Zr<sub>2</sub>As (space group P4/nmm) / PBEsol / lowest optical phonon at the zone centre (negative if imaginary): 93.08 cm⁻¹
PtNi<sub>2</sub>Si<sub>3</sub> (space group P4/mmm) / r2SCAN / lowest optical phonon at the zone centre (negative if imaginary): 20.31 cm⁻¹
CaYCuGa (space group F-43m) / PBEsol / lowest optical phonon at the zone centre (negative if imaginary): 77.43 cm⁻¹ / electron-phonon coupling constant λ: 0.689 / electrons' mean free path at 300 K: 3.209 nm
In2S2Te (space group Immm) / optB88-vdW / lowest optical phonon at the zone centre (negative if imaginary): -44.41 cm⁻¹
BaAgZn<sub>2</sub> (space group R-3m) / r2SCAN / lowest optical phonon at the zone centre (negative if imaginary): 46.48 cm⁻¹ / resistivity from phonons at 300 K (in the basal plane): 32.53 μΩ cm / resistivity from phonons at 300 K (along c): 102.7 μΩ cm / electron-phonon coupling constant λ: 0.858 / electrons' mean free path at 300 K: 3.650 nm
Sc<sub>3</sub>SeP<sub>2</sub> (space group Immm) / PET-OMat-S (machine-learned potential) / lowest optical phonon at the zone centre (negative if imaginary): 122.3 cm⁻¹
AcAg<sub>2</sub>BS<sub>4</sub> (space group I222), -2.4% uniaxial strain along [100] / HSE06 / lowest optical phonon at the zone centre (negative if imaginary): 27.24 cm⁻¹
SrTiN<sub>2</sub> (space group P4/nmm) / PBEsol / lowest optical phonon at the zone centre (negative if imaginary): 112.0 cm⁻¹ / mean lattice thermal conductivity at 300 K: 9.941 W/(m K) / lattice thermal conductivity across the c axis at 300 K: 10.37 W/(m K) / lattice thermal conductivity along the c axis at 300 K: 9.076 W/(m K) / mean lattice thermal conductivity at 300 K with a single isotope of each element: 10.01 W/(m K)